Simulation summary

compound  symmetry  functional  remark  mixing energy relative to In4N3P and In4As3P in the Cm structure [meV/atom]
monoclinic In4AsN2P  Cm, #8  SCAN  doubtful: it includes the strain energy of another functional's geometry  93.46